Computed values

MgNi5Te6 (P-31m, #162) | DFT-LDA (remark: doubtful: it includes the strain energy of another functional's geometry) | mixing enthalpy with respect to P63/mmc MgTe and P63/mmc NiTe: 109.4 meV per atom